hafnium oxide HfO<sub>2</sub> (Pca2<sub>1</sub>, no. 29), oxygen vacancy neighboring the oxygen vacancy, charge-state-specific ground-state geometry | r2SCAN (remark: not checked against measurements) | P<sub>min</sub> (q = 0), lowest principal value of the elastic dipole tensor P<sub>ij</sub> (P > 0 for expansion) -10.1 eV | P<sub>2</sub> (q = 0), elastic dipole tensor eigenvalue with P<sub>1</sub> ≤ P<sub>2</sub> ≤ P<sub>3</sub> (positive for expansion) -4.6 eV | highest principal component of the elastic dipole tensor, P<sub>max</sub> (charge state 0, positive for expansion of the host) -3.2 eV